Computed values

Compound  Symmetry  System  Functional  Remark  Result
HgCaO2  P6_3/mmc, #194  -  DFT (r2SCAN)  -  energy of formation -1.92 eV per atom
WBe3N4  Pmn2_1, #31  -  hybrid DFT (HSE06)  -  calculated band gap 4.11 eV
Nb24As17S10  Cm  (001) surface  DFT (r2SCAN)  on (001), next to S  barrier to splitting gaseous H2 in r2SCAN 2.21 eV; energy of H2's fragments side by side in r2SCAN 1.74 eV; transition-state energy for splitting H2 in r2SCAN 2.21 eV
WCuCsTe4  I-4, #82  -  r²SCAN+rVV10  -  energy of formation -0.35 eV per atom
Ag15Li3IBr17  P31m, #157  -  DFT (r2SCAN)  -  electronic permittivity by r2SCAN 3.83
NH4TlGe2Cl6  Pc, #7  carriers: holes  hybrid DFT (HSE06)  -  hole mass in HSE06, in the lightest direction 0.44 mₑ; hole mass in HSE06, in the heaviest direction 0.78 mₑ; assured density-of-states mass of the holes in HSE06 0.60 mₑ; complexity factor of the holes in HSE06 1.0; assured complexity factor of the holes in HSE06 1.0; least vertical distance from the holes' band to the next, near its edge, in HSE06 0.61 eV
Cu2SiSe3  Cc, #9  -  DFT (r2SCAN)  -  volume 20.7 Å³ per atom
SbAs7O20  P1, #1  -  r²SCAN+rVV10  -  volume 12.5 Å³ per atom
ZrZnK2Se4  Cm, #8  elements: metals  r²SCAN+rVV10  -  energy of the cheapest swap of two unlike atoms 1.75 eV
Sn6RhAuBi4Y4O28  P1, #1  -  r²SCANh  -  largest atomic moment 0.46 μB; magnetisation 0.00 T
Al2CS  I-42d  -  hybrid DFT (HSE06)  -  calculated least direct gap 2.52 eV
L10 AgSbTe2  -  (201)-oriented surface  r²SCAN+rVV10  -  work function 4.83 eV